First-principles data

harmonic transition-state theory on rev-vdW-DF2 gives the reaction C2H6* → C2H5* + H* on Si-terminated CoSi2(111) (remark: this method missed its lab check on barriers) a log10 of the forward rate coefficient in s⁻¹ at 200 °C of -0.2, a log10 of the forward rate coefficient in s⁻¹ at 300 °C of 1.8, a log10 of the forward rate coefficient in s⁻¹ at 400 °C of 3.2, a log10(k$_{rev}$/s⁻¹) at 300 °C, per site at unit coverages of 1.7 and a reactive sticking coefficient at 300 °C (log10) of -10.4.

harmonic transition-state theory on optB88-vdW//rev-vdW-DF2 predicts that the reaction MoF* + H* → Mo* + HF* on Mo(321) (remark: the same calculation in rev-vdW-DF2 missed its lab check on barriers) has a base-10 logarithm of the per-site forward rate constant in s⁻¹ at 200 °C and unit coverages of -10.6, a base-10 logarithm of the per-site forward rate constant in s⁻¹ at 300 °C and unit coverages of -6.4, a base-10 logarithm of the per-site forward rate constant in s⁻¹ at 400 °C and unit coverages of -3.5 and a log10(k$_{rev}$/s⁻¹) at 300 °C, per site at unit coverages of 11.0.

harmonic transition-state theory on RPBE//rev-vdW-DF2 predicts that the elementary step HI* → H* + I* on the Si-terminated (011) facet of PtSi (indexed in the cell with b < a < c) (remark: the saddle is mainly another motion than the bond's breaking; the reactant is unbound in this method, so this means little) has a log10 of the forward rate coefficient in s⁻¹ at 200 °C of 11.2, a log10 of the forward rate coefficient in s⁻¹ at 300 °C of 11.3 and a log10 of the forward rate coefficient in s⁻¹ at 400 °C of 11.3.

harmonic transition-state theory on optB88-vdW//rev-vdW-DF2 gives the step in which adsorbed H$_2$O and adsorbed F react to give adsorbed HF and adsorbed OH on Ru(0001) (remark: the same calculation in rev-vdW-DF2 missed its lab check on barriers; a lower minimum lies just before the saddle) a base-10 logarithm of the per-site forward rate constant in s⁻¹ at 200 °C and unit coverages of 9.9, a base-10 logarithm of the per-site forward rate constant in s⁻¹ at 300 °C and unit coverages of 10.3 and a base-10 logarithm of the per-site forward rate constant in s⁻¹ at 400 °C and unit coverages of 10.7.

harmonic transition-state theory on rev-vdW-DF2 gives Mo(NH$_2$)(HI)I_ads → Mo(NH$_2$)I_ads + HI_ads on Mo$_2$N(001) (β phase, Mo/N surface termination) (remark: this method missed its lab check on barriers) a log10 of the forward rate coefficient in s⁻¹ at 200 °C of 9.4, a log10 of the forward rate coefficient in s⁻¹ at 300 °C of 10.0 and a log10 of the forward rate coefficient in s⁻¹ at 400 °C of 10.4.

harmonic transition-state theory on r²SCAN+rVV10//rev-vdW-DF2 gives the reaction CO* → C* + O* on Mo/Si-terminated tetragonal MoSi2(110) (remark: the same calculation in rev-vdW-DF2 missed its lab check on barriers; a much lower path may exist) a log10 of the forward rate coefficient in s⁻¹ at 200 °C of -5.9, a log10 of the forward rate coefficient in s⁻¹ at 300 °C of -2.8, a log10 of the forward rate coefficient in s⁻¹ at 400 °C of -0.7, a log10(k$_{rev}$/s⁻¹) at 300 °C, per site at unit coverages of -6.9 and a reactive sticking coefficient at 300 °C (log10) of -0.8.

harmonic transition-state theory on RPBE//rev-vdW-DF2 gives the reaction CH3CH2CH2CH3* → CH3CH2CH2CH2* + H* on Al-terminated RuAl(100) (remark: the reactant is unbound in this method, so this means little) a log10 of the forward rate coefficient in s⁻¹ at 200 °C of -5.1, a log10 of the forward rate coefficient in s⁻¹ at 300 °C of -2.2 and a log10 of the forward rate coefficient in s⁻¹ at 400 °C of -0.1.

harmonic transition-state theory on RPBE//rev-vdW-DF2 predicts that the step in which adsorbed CHCHO and adsorbed O react to give adsorbed CHCO and adsorbed OH on W(110) has a base-10 logarithm of the per-site forward rate constant in s⁻¹ at 200 °C and unit coverages of -8.4, a base-10 logarithm of the per-site forward rate constant in s⁻¹ at 300 °C and unit coverages of -4.7, a base-10 logarithm of the per-site forward rate constant in s⁻¹ at 400 °C and unit coverages of -2.0 and a log10(k$_{rev}$/s⁻¹) at 300 °C, per site at unit coverages of 0.2.

harmonic transition-state theory on rev-vdW-DF2 predicts that CH$_3$C(O)CHO(ads) → CH$_3$C(CH)O(ads) + O(ads) on the Cu(111) surface (remark: this method missed its lab check on barriers) has a log10 of the forward rate coefficient in s⁻¹ at 200 °C of -1.9, a log10 of the forward rate coefficient in s⁻¹ at 300 °C of 0.7, a log10 of the forward rate coefficient in s⁻¹ at 400 °C of 2.6, a log10(k$_{rev}$/s⁻¹) at 300 °C, per site at unit coverages of 2.9 and a reactive sticking coefficient at 300 °C (log10) of -8.5.

harmonic transition-state theory on RPBE//rev-vdW-DF2 gives splitting of chemisorbed SiBrI into adsorbed SiI and a bromine adatom on Si-terminated NbSi$_2$(10$\bar{1}$2) a log10 of the forward rate coefficient in s⁻¹ at 200 °C of 10.2, a log10 of the forward rate coefficient in s⁻¹ at 300 °C of 10.6 and a log10 of the forward rate coefficient in s⁻¹ at 400 °C of 10.8.

harmonic transition-state theory on RPBE//rev-vdW-DF2 gives the reaction NHN* → NH* + N* on Ir(111) a log10 of the forward rate coefficient in s⁻¹ at 200 °C of -0.8, a log10 of the forward rate coefficient in s⁻¹ at 300 °C of 1.7, a log10 of the forward rate coefficient in s⁻¹ at 400 °C of 3.4 and a log10(k$_{rev}$/s⁻¹) at 300 °C, per site at unit coverages of -7.2.

harmonic transition-state theory on RPBE//rev-vdW-DF2 gives SiHF$_3$* → SiF$_3$* + H* on Co/Si-terminated CoSi(100) a log10 of the forward rate coefficient in s⁻¹ at 200 °C of 11.7, a log10 of the forward rate coefficient in s⁻¹ at 300 °C of 12.0, a log10 of the forward rate coefficient in s⁻¹ at 400 °C of 12.2, a log10(k$_{rev}$/s⁻¹) at 300 °C, per site at unit coverages of 11.3 and a reactive sticking coefficient at 300 °C (log10) of -0.1.

harmonic transition-state theory on optB88-vdW//rev-vdW-DF2 predicts that the reaction Ti(N(CH3)2)CpN* + H* → TiCpN* + HN(CH3)2* on N/Ti-terminated TiN(100) (remark: the same calculation in rev-vdW-DF2 missed its lab check on barriers; the saddle is only one stage's, and another may be higher; DFT didn't follow the whole path) has a base-10 logarithm of the per-site forward rate constant in s⁻¹ at 200 °C and unit coverages of -2.2, a base-10 logarithm of the per-site forward rate constant in s⁻¹ at 300 °C and unit coverages of 0.8 and a base-10 logarithm of the per-site forward rate constant in s⁻¹ at 400 °C and unit coverages of 2.9.

harmonic transition-state theory on r²SCAN+rVV10//rev-vdW-DF2 gives the reaction CH3N(CH)CH2* → CH3N(CH)CH* + H* on Al/Rh-terminated RhAl(110) (remark: the same calculation in rev-vdW-DF2 missed its lab check on barriers) a log10 of the forward rate coefficient in s⁻¹ at 200 °C of 5.9, a log10 of the forward rate coefficient in s⁻¹ at 300 °C of 7.1, a log10 of the forward rate coefficient in s⁻¹ at 400 °C of 7.9 and a log10(k$_{rev}$/s⁻¹) at 300 °C, per site at unit coverages of 8.4.

harmonic transition-state theory on r²SCAN+rVV10//rev-vdW-DF2 gives the reaction AlH3(N(CH3)3)* → AlH2(N(CH3)3)* + H* on Al/Ni-terminated NiAl(110) precovered with 3.2 CH2CHCH2 per nm² (0.94 nm² cell) (remark: the same calculation in rev-vdW-DF2 missed its lab check on clean surfaces' barriers; may be too fast, as any rise to the separated fragments isn't counted) a log10 of the forward rate coefficient in s⁻¹ at 200 °C of 11.7, a log10 of the forward rate coefficient in s⁻¹ at 300 °C of 11.9, a log10 of the forward rate coefficient in s⁻¹ at 400 °C of 12.1 and a common logarithm of the reaction probability per surface collision from the gas phase at 300 °C, layer blocking not included of 0.0.

harmonic transition-state theory on r²SCAN+rVV10//rev-vdW-DF2 predicts that conversion of surface-bound cyclo[CCH$_2$CH$_2$CH(O)CHCH$_2$CH$_2$CH] to cyclo[CCH(O)CH$_2$CH$_2$CCHCH$_2$CH$_2$] by O adatoms, with OH* as co-product, on Rh(111) (remark: the same calculation in rev-vdW-DF2 missed its lab check on barriers; the slab's lower magnetic state isn't used) has a base-10 logarithm of the per-site forward rate constant in s⁻¹ at 200 °C and unit coverages of 1.5, a base-10 logarithm of the per-site forward rate constant in s⁻¹ at 300 °C and unit coverages of 3.6, a base-10 logarithm of the per-site forward rate constant in s⁻¹ at 400 °C and unit coverages of 5.1 and a log10(k$_{rev}$/s⁻¹) at 300 °C, per site at unit coverages of 1.7.